1. Sc6As5Te in C2/m: r²SCAN elongation of the Wulff shape 1, equilibrium crystal shape (ECS) flatness 1, dominant facet family's share of the equilibrium crystal shape (ECS) area 67 %, ⟨γ⟩_Wulff 0.66 J m-2, 5 nm particle formation energy -1.441 eV per atom, Wulff shape sphericity Ψ 0.81
2. Tl2InTi15O12Te6 in Amm2: r²SCAN elongation of the Wulff shape 1, equilibrium crystal shape (ECS) flatness 4.73, dominant facet family's share of the equilibrium crystal shape (ECS) area 67 %, ⟨γ⟩_Wulff 0.36 J m-2, 5 nm particle formation energy -1.975 eV per atom, Wulff shape sphericity Ψ 0.63
3. Sr3RhZn2 in Pnma: r2SCAN+rVV10 elongation of the Wulff shape 1.37, equilibrium crystal shape (ECS) flatness 1, dominant facet family's share of the equilibrium crystal shape (ECS) area 53 %, ⟨γ⟩_Wulff 0.60 J m-2, 5 nm particle formation energy -0.140 eV per atom, Wulff shape sphericity Ψ 0.90
4. TiAl2Ge in I4/mmm: r²SCAN elongation of the Wulff shape 1.06, equilibrium crystal shape (ECS) flatness 1, ⟨γ⟩_Wulff 0.87 J m-2, 5 nm particle formation energy -0.206 eV per atom, Wulff shape sphericity Ψ 0.88
5. Y23Ir20 in P-1: r²SCAN elongation of the Wulff shape 1.02, equilibrium crystal shape (ECS) flatness 1.03, dominant facet family's share of the equilibrium crystal shape (ECS) area 10 %, ⟨γ⟩_Wulff 1.43 J m-2, 5 nm particle formation energy -0.614 eV per atom, Wulff shape sphericity Ψ 0.95
6. beta-MnS in F-43m: r2SCAN+rVV10 elongation of the Wulff shape 1, equilibrium crystal shape (ECS) flatness 1, dominant facet family's share of the equilibrium crystal shape (ECS) area 100 %, ⟨γ⟩_Wulff 0.78 J m-2, 5 nm particle formation energy -0.967 eV per atom, Wulff shape sphericity Ψ 0.90
7. Ta3Au2C2 in R-3m: r²SCAN elongation of the Wulff shape 1, equilibrium crystal shape (ECS) flatness 1.52, dominant facet family's share of the equilibrium crystal shape (ECS) area 36 %, ⟨γ⟩_Wulff 1.57 J m-2, 5 nm particle formation energy -0.299 eV per atom, Wulff shape sphericity Ψ 0.87
8. Dy6HgSi2 in Immm: r2SCAN+rVV10 elongation of the Wulff shape 1.02, equilibrium crystal shape (ECS) flatness 1.02, dominant facet family's share of the equilibrium crystal shape (ECS) area 28 %, ⟨γ⟩_Wulff 1.38 J m-2, 5 nm particle formation energy -0.344 eV per atom, Wulff shape sphericity Ψ 0.96